First-principles data

clean copper (111) surface, reaction Ru(EtCp)(dmpd) → C14H19Ru* + H* (by C-H scission; Ru(EtCp)(dmpd) = (2,4-dimethylpentadienyl)(ethylcyclopentadienyl)ruthenium) at a full inhibitor layer of butanethiol (bound by BuSH → C4H9S* + ½ H2; 6.1 per nm²), 1.48 nm² supercell, gas pressure 10 Pa by transition-state theory on optB88-vdW//r2SCAN+rVV10 (remark: not checked against measurements; a surface atom is drawn up, over an unknown barrier; from a constrained structure, not a true saddle; includes a rearrangement of the surface; the inhibitors move aside, over an unknown barrier; with estimated vibrations) → Arrhenius activation energy of the reaction from the adsorbed state (250 °C) 3.65 eV, log10 of the rate constant of the reaction from the adsorbed state in s⁻¹ (250 °C) -21.1, log10 of the reaction probability per collision (250 °C) -35.3
clean a-HfO<sub>2</sub> surface, reaction Mo(PhEt)2 → Mo(PhEt)* + PhEt (Mo(PhEt)2 = bis(ethylbenzene)molybdenum), 1.19 nm² supercell, gas pressure 10 Pa by transition-state theory on optB88-vdW//r2SCAN+rVV10 (remark: r2SCAN+rVV10 missed its lab check on sticking probabilities; a higher saddle may lie on the way; a lower path may exist; an unconfirmed saddle; an upper limit; crowded by its periodic images; one patch of a glass that a learned potential made) → Arrhenius activation energy of the reaction from the adsorbed state (250 °C) 1.67 eV, log10 of the rate constant of the reaction from the adsorbed state in s⁻¹ (250 °C) -3.5
amorphous WO3 with 4.1 OH per nm² (a model of tungsten's native oxide), reaction C5H13O2Si* + H* → C3H8 + C2H6O2Si* at a full inhibitor layer of trimethoxy(propyl)silane (bound by Si(nPr)(OMe)3 + H* → SiC5H13O2* + CH4O; 2.0 per nm²), 1.46 nm² cell by HSE06-D3(BJ)//r2SCAN+rVV10 (remark: r2SCAN+rVV10 missed its lab check on layers' densities and losses; one patch of a glass that a learned potential made) → reaction energy (to the adsorbed products) 1.61 eV
clean tungsten (110) surface, tris(methylcyclopentadienyl)yttrium adsorbed, supercell area of 1.13 nm² by r2SCAN+rVV10 (remark: crowded by its periodic images; the adsorbed molecule has a nearly broken bond) → shortest distance from the molecule's C to the surface's W 2.15 Å, shortest distance from the molecule's Y to the surface's W 3.15 Å, elongation of the molecule's most stretched Y-C bond on adsorption 86 %, net Bader charge of the adsorbed molecule -0.96 e
non-crystalline SiO<sub>2</sub> with 4.1 surface OH groups per square nanometer, HfCl4 adsorbed on a full inhibitor layer of phenol (bound by phenol + OH* → C6H5O* + H2O; 4.1 per nm²), supercell area of 1.45 nm² by transition-state theory on r2SCAN+rVV10 (remark: not checked against measurements; one patch of a glass that a learned potential made; the slab has a lower form; with estimated vibrations) → Arrhenius activation energy of molecular desorption (250 °C) 0.44 eV, log10 of the prefactor of molecular desorption in s⁻¹ (250 °C) 16.5, log10 of the rate constant of molecular desorption in s⁻¹ (150 °C) 11.3, log10 of the rate constant of molecular desorption in s⁻¹ (250 °C) 12.3, log10 of the rate constant of molecular desorption in s⁻¹ (350 °C) 12.9
TiN(111) fully covered by F atoms sitting where the next N layer would be, tetrakis(ethylmethylamido)hafnium adsorbed, supercell area of 0.93 nm² by transition-state theory on optB88-vdW//r2SCAN+rVV10 (remark: not checked against measurements; crowded by its periodic images) → Arrhenius activation energy of molecular desorption (250 °C) 1.18 eV, log10 of the rate constant of molecular desorption in s⁻¹ (150 °C) 5.3, log10 of the rate constant of molecular desorption in s⁻¹ (250 °C) 8.0, log10 of the rate constant of molecular desorption in s⁻¹ (350 °C) 9.8, log10 of the rate constant of molecular desorption in s⁻¹ (450 °C) 11.1
amorphous MoO3 with 4.1 OH per nm² (a model of molybdenum's native oxide), reaction C4H12NSi* + H2O → C4H13NOSi + H* at a full inhibitor layer of bis(dimethylamino)dimethylsilane (bound by SiMe2(NMe2)2 + H* → SiC4H12N* + C2H7N; 2.0 per nm²), 1.46 nm² cell by r2SCAN+rVV10 (remark: this method missed its lab check on layers' densities and losses; one patch of a glass that a learned potential made) → reaction energy (from the separated reactants to the separated products) 0.89 eV
amorphous Al2O3 with 7.2 OH per nm², reaction O-H* + MoCl5 → O-MoCl4* + HCl at a full inhibitor layer of 1,2-ethanedithiol (bound by ethanedithiol + OH* → C2H5S2* + H2O; 2.7 per nm²), 1.11 nm² cell by r2SCAN+rVV10 (remark: not checked against measurements; one patch of a glass that a learned potential made; the slab has a lower form) → reaction energy (from the separated reactants to the adsorbed products) 0.27 eV
Si(110):H with one Si–H bond per top-layer atom, reaction Si-H* + MoO2Cl2 → Si-MoO2Cl* + HCl, 1.25 nm² supercell, gas pressure 10 Pa by transition-state theory on r2SCAN+rVV10 (remark: this method missed its lab check on sticking probabilities; a higher saddle may lie on the way; a spin crossing wasn't calculated; an unconfirmed saddle; from a constrained structure, not a true saddle; the product isn't quite the equation's) → log10 of the net rate per site in s⁻¹, ignoring competing reactions (150 °C) -16.4, log10 of the net rate per site in s⁻¹, ignoring competing reactions (250 °C) -13.3, log10 of the net rate per site in s⁻¹, ignoring competing reactions (350 °C) -11.1, log10 of the net rate per site in s⁻¹, ignoring competing reactions (450 °C) -9.5
clean ruthenium (0001) surface, bis(cyclopentadienyl)cobalt adsorbed on a full inhibitor layer of acetic acid (bound by AcOH → C2H3O2* + ½ H2; 7.6 per nm²), 1.57 nm² supercell, gas pressure 10 Pa by transition-state theory on optB88-vdW//r2SCAN+rVV10 (remark: not checked against measurements; with estimated vibrations) → log10 of the equilibrium fractional coverage by the intact molecule, ignoring reactions (250 °C) -9.0
β-Si3N4(0001) with 6.0 OH and 6.0 NH per nm², carrying the product of O-H* + RuCpEt(CO)2 → O-Ru(C5H5)(CO)2* + C2H6, reaction Ru(C5H5)(CO)2* + H2 → RuH(C5H5)(CO)2* + H* (with that H on an atom that held the fragment), 1.50 nm² supercell, gas pressure 10 Pa by transition-state theory on optB88-vdW//r2SCAN+rVV10 (remark: not checked against measurements; a product has no bond to the surface, and might desorb; other bonds change too; the slab has a lower form) → log10 of the reverse rate constant in s⁻¹ (250 °C) -3.4
clean molybdenum (110) surface, reaction C4H7O* + H2 → C4H8O + H* at a full inhibitor layer of butanoic acid (bound by nPrCOOH → C4H7O* + O* + ½ H2; 3.9 per nm²), 1.54 nm² supercell, gas pressure 10 Pa by transition-state theory on rev-vdW-DF2//r2SCAN+rVV10 (remark: r2SCAN+rVV10 missed its lab check on layers' densities and losses; the loss may only thin the layer; the top comes before the co-reactant splits; with estimated vibrations) → log10 of the net rate per site in s⁻¹, ignoring competing reactions (150 °C) -7.5, log10 of the net rate per site in s⁻¹, ignoring competing reactions (250 °C) -4.5, log10 of the net rate per site in s⁻¹, ignoring competing reactions (350 °C) -2.5, log10 of the net rate per site in s⁻¹, ignoring competing reactions (450 °C) -1.1